## Zr2AsTe2 (R-3m, No. 166)
rev-vdW-DF2 results
magnetization M: 0.0 μ_B/atom